DFT results

AuCu [Pm-3m], -1.2% (001) biaxial strain | EAM (force field) | strain energy per atom: -0.010 meV atom⁻¹ | direction-averaged in-plane stress σip (positive for tension): 0.099 GPa
Heusler FeCo2Ge [Fm-3m], +1% (001) biaxial strain | CHGNet 0.3.0 (machine-learned potential) | strain energy per atom: -0.587 meV atom⁻¹ | direction-averaged in-plane stress σip (positive for tension): -0.700 GPa
Pb4SSe2Te [F222], +1.5% (110) biaxial strain | DFT (r2SCAN) | strain energy per atom: 3.833 meV atom⁻¹ | direction-averaged in-plane stress σip (positive for tension): 1.342 GPa
SrCu2O2 [I41/amd], +2% biaxial strain in the (001) plane, other dimensions held | rigid-ion Morse (force field) (remark: doubtful: it relaxed to a cell whose proportions differ from the given one's by over 8%) | strain energy per atom: 3.771 meV atom⁻¹ | direction-averaged in-plane stress σip (positive for tension): 2.095 GPa
Co3Ga [Pm-3m], +1% (001) biaxial strain | SevenNet-l3i5 (machine-learned potential) | strain energy per atom: 0.578 meV atom⁻¹ | direction-averaged in-plane stress σip (positive for tension): 0.765 GPa
MoAs2 [C2/m], -2% (010) biaxial strain | PET-MAD-S 1.6 (machine-learned potential) | strain energy per atom: 11.00 meV atom⁻¹ | direction-averaged in-plane stress σip (positive for tension): -5.458 GPa
AgCd2GaSe4 [Cm], -1% biaxial strain in the (010) plane | BLYP | strain energy per atom: 1.114 meV atom⁻¹ | direction-averaged in-plane stress σip (positive for tension): -0.590 GPa
β-Al2TiO5 [Cmcm], +1% uniaxial strain along [001] | rigid-ion Morse (force field) (remark: doubtful: it relaxed to a cell whose proportions differ from the given one's by over 8%) | strain energy per atom: 0.517 meV atom⁻¹ | uniaxial stress σ (positive in tension): 1.579 GPa